Calculated properties

formula, symmetry, functional, theoretical band-gap energy [eV]
Sr3BN3, P4/mmm, HSE06, 1.36
KNaSiF6, P312, DD-PBE0, 14.09